At the DFT-r2SCAN level, Ti_{Al} in AlSb in F-43m (charge -1, 2 unpaired electrons) shows an on-site force constant of Ti (in any direction) of 8.4 eV/Å².